Simulation summary

Formula; Symmetry; Method; Remark; Enthalpy of mixing ΔH_mix from the Cmcm end members Al2TiO5 and Al2HfO5 [meV/atom]
ordered Al2Hf0.5Ti0.5O5; #38; r2SCAN meta-GGA; doubtful: the cell and its end members may not have kept one structure; 3.019